Formula & Space group & Theory & Formation energy [eV per atom] \\
\hline
WSiO4 & I41md, tetragonal & DFT (PBEsol) & -2.20 \\